First-principles data

Ba8Sb5H [I-4] | r2SCAN+rVV10 | mean Bader basin volume (Ba): 31.9 Å³ | mean Bader basin volume (Sb): 55.3 Å³ | mean Bader basin volume (H): 28.0 Å³
Li6Hf2ZrN6 [#162] | DFT (r2SCAN) | mean Bader basin volume (Li): 2.9 Å³ | mean Bader basin volume (Hf): 10.6 Å³ | mean Bader basin volume (Zr): 10.7 Å³ | mean Bader basin volume (N): 16.7 Å³
YAg6Ge2 [#123] | DFT (r2SCAN) | mean Bader basin volume (Y): 16.8 Å³ | mean Bader basin volume (Ag): 18.1 Å³ | mean Bader basin volume (Ge): 21.1 Å³
KCuHfTe2S [Cmcm] | r2SCAN+rVV10 | mean Bader basin volume (K): 20.5 Å³ | mean Bader basin volume (Cu): 13.7 Å³ | mean Bader basin volume (Hf): 14.0 Å³ | mean Bader basin volume (Te): 39.3 Å³ | mean Bader basin volume (S): 25.9 Å³
Ti3Se2S4 [#156] | r2SCAN+rVV10 | mean Bader basin volume (Ti): 8.9 Å³ | mean Bader basin volume (Se): 27.4 Å³ | mean Bader basin volume (S): 25.1 Å³
TiNi4P2 [P42/mnm] | DFT (r2SCAN) | mean Bader basin volume (Ti): 10.1 Å³ | mean Bader basin volume (Ni): 10.5 Å³ | mean Bader basin volume (P): 14.3 Å³
Nd4Mg7Ge6 [#12] | DFT (r2SCAN) | mean Bader basin volume (Nd): 22.6 Å³ | mean Bader basin volume (Mg): 7.4 Å³ | mean Bader basin volume (Ge): 41.2 Å³
Pd2RhSn [#119] | DFT (r2SCAN) | mean Bader basin volume (Pd): 15.7 Å³ | mean Bader basin volume (Rh): 16.4 Å³ | mean Bader basin volume (Sn): 15.3 Å³
CaIn5S8 [#216] | r2SCAN+rVV10 | mean Bader basin volume (Ca): 15.2 Å³ | mean Bader basin volume (In): 17.3 Å³ | mean Bader basin volume (S): 29.8 Å³
TaWNi6 [#25] | DFT (r2SCAN) | mean Bader basin volume (Ta): 12.4 Å³ | mean Bader basin volume (W): 13.6 Å³ | mean Bader basin volume (Ni): 11.4 Å³
Ce2Co3Si5 [#72] | DFT (r2SCAN) | mean Bader basin volume (Ce): 18.1 Å³ | mean Bader basin volume (Co): 13.8 Å³ | mean Bader basin volume (Si): 14.7 Å³
BaLaPd8B2 [#191] | DFT (r2SCAN) | mean Bader basin volume (Ba): 23.9 Å³ | mean Bader basin volume (La): 19.9 Å³ | mean Bader basin volume (Pd): 18.1 Å³ | mean Bader basin volume (B): 7.3 Å³